Computed values

Task: estimate the HSE06 (relaxed in HSE06) result for the O2 interstitial in amorphous InGaZnO4 with a low mass density of 4.75 g cm⁻³ (at the edge of a void, where it stays an S = 1 O2 molecule at net charge 0, neither O attached to a metal, electron chemical potential at the CBM, O2 gas reservoir) (remark: a learned potential made the glass; not checked against measurements, and a related check on crystals missed; without dispersion; one site in one model).
Answer: E_f (q = -1) -0.06 eV and E_f (q = -2) 0.10 eV

Task: estimate the r²SCAN result for an O atom (bonded to 3 Zn; 2.76 Å from the defect) at an O vacancy holding two H (charge +2; as one H on metal and a hydroxyl; the missing O was bonded to 1 In, 1 Ga and 1 Zn; nearest metals Ga at 2.1 Å, Zn at 2.5 Å, In at 2.7 Å, Zn at 3.3 Å and Ga at 3.5 Å) in amorphous In-Ga-Zn oxide (In:Ga:Zn = 1:3:6) (remark: not checked against measurements; a learned potential made the glass; without the cell's charged background, about 0.2 eV higher per unit of positive charge; with the core hole its sign may differ).
Answer: ΔE_B(O 1s, initial state) with respect to the pristine-film O average -0.06 eV and initial-state O 1s core-level binding energy shift relative to the same atom in the defect-free structure 0.63 eV